Simulation summary

- triclinic MnTiVSe4 (P1, No. 1), Zr_Ti defect, sublattice concentration 1/4: GGA-PBEsol (remark: doubtful: it relaxed to a cell whose proportions differ from the given one's by over 8%) N(E) within ~0.4 eV of E_F 0.501 states/eV per atom, net μ_spin per cell 0.056 μ_B, largest on-site spin moment 3.784 μ_B
- B20 PtAl, vanadium dopant on a platinum site, sublattice concentration 1/16: HISS N(E) within ~0.4 eV of E_F 0.119 states/eV per atom, spin polarisation in the vicinity of the Fermi level 4.61 %, net μ_spin per cell 3.126 μ_B, largest on-site spin moment 2.528 μ_B
- tetragonal Hf5Te4 (I4/m, No. 87): rev-vdW-DF2 N(E) within ~0.4 eV of E_F 0.572 states/eV per atom
- tetragonal MnAu5In (P4/mmm, No. 123), Sn_In defect, sublattice concentration 1/4: r²SCAN N(E) within ~0.4 eV of E_F 0.368 states/eV per atom, spin polarisation in the vicinity of the Fermi level -17.15 %, net μ_spin per cell 18.38 μ_B, largest on-site spin moment 4.466 μ_B